Computed values

Ca2La3Ir2 (space group C2/m), (110) surface, 11.2 Å film / r2SCAN / density of states within about 0.2 eV of the Fermi level: 0.784 states/eV per atom
MgZn3Se3Te (space group R3m), (11-20) surface, 10.3 Å film / HSE06 / calculated smallest direct gap: 2.617 eV